Computed values

crystal; system; functional; remark; lower-bound log10 uptake selectivity (rate on bare Si over rate on SiO2) at 400 °C; lower-bound log10 uptake selectivity (rate on bare Si over rate on SiO2) at 500 °C; lower-bound log10 uptake selectivity (rate on bare Si over rate on SiO2) at 600 °C; upper bound on log10 of the ratio of the uptake rate on bare Si to that on SiO2 at 400 °C; upper bound on log10 of the ratio of the uptake rate on bare Si to that on SiO2 at 500 °C; upper bound on log10 of the ratio of the uptake rate on bare Si to that on SiO2 at 600 °C
unpassivated Si(100) with a p(2×2) asymmetric-dimer structure compared to a-SiO2 with 4.1 OH sites per square nanometer; initial uptake of (tert-butyl)phosphine with no inhibitor, p_precursor = 10 Pa; transition-state theory on r2SCAN+rVV10 (no better than guessing on published processes); "this method missed its lab check on sticking probabilities; first steps on ideal surfaces, not a film's selectivity; one patch of a glass that a learned potential made; the limits are for a further step that takes 1 s or no time; the slab has a lower form; this approach missed its lab check on selectivity; uptake on SiO2 may be too low; uptake on bare Si may be too low"; 18.1; 14.4; 12.1; 20.1; 18.5; 17.0